DFT results

AlNbAs₂Br₂, nanosheet, ε_biax = +0.8% in plane by PBE (remark: doubtful) -> electron affinity 5.00 eV
SnO, sheet, +4.8% uniaxial strain along a shortest lattice vector by r2SCAN -> electron affinity 2.33 eV
HfZrP₂Br₂, nanosheet by PBE (remark: doubtful) -> electron affinity 4.58 eV
ordered In₀.₅Ga₀.₅Se, nanosheet by MS2 (remark: doubtful) -> electron affinity 4.20 eV
TiS₂, nanosheet by r2SCAN -> electron affinity 5.77 eV
Sc₂Te₃, nanosheet, uniaxial Δa/a_0 = -1%, with a the shortest lattice vector by HSE06 -> electron affinity 4.45 eV
KBr, nanosheet by PBE -> electron affinity 1.61 eV
Sn₂Ge₂P₂IBr, nanosheet, ε_biax = -0.75% in plane by r2SCAN (remark: doubtful) -> electron affinity 4.20 eV
AgBiCl₄, nanosheet, uniaxial strain of +4% parallel to the shortest primitive vector, no Poisson relaxation by PBE -> electron affinity 5.08 eV
ZrSeS, nanosheet, lattice fixed to that of SnSeS by PBEsol (remark: doubtful) -> electron affinity 5.24 eV
MoSeTe, nanosheet by PBEsol -> electron affinity 3.68 eV
Sn₃SeS₅, nanosheet by PBEsol (remark: doubtful) -> electron affinity 5.14 eV